Computed values

formula & system & functional & bond length from Pb to the ligand's phosphoryl O [Å] & shortest Pb–O(water) distance [Å] & longest Pb–O(H2O) bond [Å] \\
\hline
[Pb(HPO$_4$)(H$_2$O)$_3$] dissolved in water & distorted pyramidal, with the ion at the apex, singlet, ligand bound by 1 phosphoryl O, protonated at phosphoryl O; ligand, in any protonation state: phosphate & B3LYP-D4/C-PCM with no outer waters & 2.314 & 2.535 & 2.650 \\